Simulation summary

[WC] tetragonal K2O (P4_2/mnm) (remark: doubtful): hole mass (harmonic mean over directions) = 3.808 m_e
[GLLB-SC] monoclinic Ga2S3 (Cc), +2.25% shear strain between [001] and [010]: hole mass (harmonic mean over directions) = 0.909 m_e
[TASK] monoclinic C5H8O3 (C2/c) (remark: doubtful): hole mass (harmonic mean over directions) = 3.267 m_e
[BEEF-vdW] hexagonal NaCaLuH6 (P-6), +1.6% biaxial strain in the (11-20) plane (remark: doubtful): hole mass (harmonic mean over directions) = 1.421 m_e
[r²SCAN] rhombohedral K2ScTlCl6 (R3), R3 order with 80% unlike pairs: hole mass (harmonic mean over directions) = 1.723 m_e, energy relative to the R3 order with 100% unlike pairs = -4.330 meV/atom
[r²SCAN] triclinic ordered AuAl0.5Ga0.5S0.5Se1.5 (P1): hole mass (harmonic mean over directions) = 0.445 m_e, shear modulus (Hill average) = 15.37 GPa, Young's modulus (Hill average) = 39.14 GPa, Poisson's ratio (Hill average) = 0.273, longitudinal speed of sound in a polycrystal = 2.734 km/s
[r²SCAN+rVV10] orthorhombic PbZrO3 (Pbam), +3% biaxial strain in the (001) plane, other dimensions held: hole mass (harmonic mean over directions) = 0.695 m_e
[r²SCAN] orthorhombic ordered InP0.25As0.75 (Amm2) (remark: doubtful: the gap is so narrow that the bands may be inverted): hole mass (harmonic mean over directions) = 0.057 m_e
[BEEF-vdW] tetragonal RbCl2 (I4/mmm), +3% biaxial strain in the (110) plane, other dimensions held (remark: doubtful): hole mass (harmonic mean over directions) = 2.377 m_e
[TASK] BSe (R-3m), at 4 GPa: hole mass (harmonic mean over directions) = 0.429 m_e
[r²SCAN] Al6Si5 (R-3c), at 10 GPa: hole mass (harmonic mean over directions) = 0.354 m_e
[r²SCAN] cubic NaSrHgBi (F-43m), -1.5% biaxial strain in the (001) plane (remark: doubtful: two programs disagree under PBEsol): hole mass (harmonic mean over directions) = 0.263 m_e
[r²SCAN+D3(BJ)] tellurite (TeO2), -3% biaxial strain in the (001) plane: hole mass (harmonic mean over directions) = 0.814 m_e, energy relative to the unstrained cell = 7.962 meV/atom, mean in-plane stress, positive in tension = -2.730 GPa
[SCAN] Kr (Fm-3m), +3% biaxial strain in the (111) plane, other dimensions held (remark: doubtful): hole mass (harmonic mean over directions) = 3.042 m_e
[GGA-PBEsol] orthorhombic Cd5HgSTe5 (Pmm2): hole mass (harmonic mean over directions) = 0.092 m_e, median energy of the optical transitions = 3.821 eV
[TM] BiSb5Se6Te3 (P3m1) (remark: doubtful): hole mass (harmonic mean over directions) = 0.665 m_e
[EV93] monoclinic ordered In0.5Al0.5Cl3 (C2) (remark: doubtful): hole mass (harmonic mean over directions) = 2.684 m_e
[GGA-PBEsol] monoclinic Ba2GeSe2S2 (P2_1/m), on the lattice of Ba2SiSe2S2 (remark: doubtful): hole mass (harmonic mean over directions) = 0.336 m_e
[rVV10] cubic Xe (Fm-3m), at 4.5 GPa: hole mass (harmonic mean over directions) = 0.727 m_e
[SCAN] dimorphite (As4S3) (Pnma), +0.5% biaxial strain in the (001) plane: hole mass (harmonic mean over directions) = 1.795 m_e
[r²SCAN] CdHg2Zn2S5 (C2221), on the lattice of MgHg2Zn2S5: hole mass (harmonic mean over directions) = 0.303 m_e
[r²SCAN] triclinic YGaI2Cl2 (P-1), +2% biaxial strain in the (001) plane (remark: doubtful): hole mass (harmonic mean over directions) = 0.828 m_e
[r²SCAN] monoclinic Pb3ZrHf2O9 (Cm), on the lattice of Pb3ZrTi2O9: hole mass (harmonic mean over directions) = 0.535 m_e
[r²SCAN] monoclinic ScOF (P21/c), +2% biaxial strain in the (001) plane, other dimensions held (remark: doubtful): hole mass (harmonic mean over directions) = 1.601 m_e, energy relative to the unstrained cell = 9.340 meV/atom